Simulation summary

crystal, symmetry, system, functional, result
RuPSe, P21/c, "Te substituting for P, 12.5% Te", HSE06, computed widest DOS gap near the Fermi level E_F 0.391 eV; computed electronic gap between occupied and empty levels 0.000 eV
VHf4N4, I4/m, -, PBEsol, average DOS within approximately ±0.2 eV of the Fermi level 0.382 states/eV per atom; Voigt–Reuss–Hill shear modulus 146.6 GPa; polycrystalline Young's modulus (Hill) 365.8 GPa; C11 440.4 GPa; C12 187.6 GPa; C13 92.77 GPa